A thin film exposing the (100) face of CaCo4As2 (about 14 Å thick (on the ordered crystal's own axes), with Bi for the outermost As) was studied in DFT (r2SCAN) (remark: doubtful), where its WF equals 4.06 eV. A thin film exposing the (110) face of Ag3CuAl2 (about 9 Å thick (on the ordered crystal's own axes), with Pt for the outermost Ag) was studied in vdW-DF2 (remark: doubtful), where its WF equals 4.53 eV. The (100) surface of TaNi4Ga (C2/m) (6.4 Å film) was studied in DFT (r2SCAN), where its WF equals 4.79 eV. Within DFT (r2SCAN), tetragonal BaIr4In6 (100) (I-42m, #121) (10.5 Å film) is found to have a WF of 4.05 eV. cubic Pd6Ag2B (111) (Fm-3m, #225) (9.3 Å film) was studied in r2SCAN+SOC, where its WF equals 4.81 eV. Within hybrid DFT (HSE06), the (11-20) surface of RhPt3 (R-3m) (12.4 Å film) is found to have a WF of 5.17 eV. monoclinic Fe4B3 (001) (C2/c, #15) (7.4 Å film) was studied in DFT (PBEsol), where its WF equals 4.64 eV. rhombohedral Y5CN4 (11-20) (R-3m, #166) (3.4 Å film) was studied in DFT (r2SCAN), where its WF equals 2.49 eV. tetragonal AgCu5Zn4 (101) (P4/mmm, #123) (8.6 Å film) was studied in DFT (r2SCAN), where its WF equals 4.20 eV. The (11-20) surface of Co3PdNi2 (P-6m2) (5.1 Å film) was studied in DFT (r2SCAN), where its WF equals 4.45 eV. Within HISS+SOC, tetragonal ordered Mg0.5Zn0.5Hf0.5Zr0.5 (110) (P4mm, #99) (10.9 Å film) is found to have a WF of 3.84 eV. rhombohedral HgSnBi2 (11-20) (R-3m, #166) (8.8 Å film) was studied in optB86b-vdW, where its WF equals 4.38 eV. Within DFT-LDA, tetragonal UIr2Ge2 (100) (P4/nmm, #129) (8.3 Å film) (remark: not the ground state) is found to have a WF of 4.49 eV. The (0001) surface of MnIr2Al4 (R-3m) (6.7 Å film) was studied in MVS (remark: doubtful), where its WF equals 4.31 eV. Within DFT (r2SCAN), hexagonal HfAuAl (11-20) (P63/mmc, #194) (6.7 Å film) is found to have a WF of 4.68 eV. tetragonal Mg5Pd4Ni (110) (P4/mmm, #123) (8.5 Å film) was studied in DFT (PBEsol), where its WF equals 4.02 eV.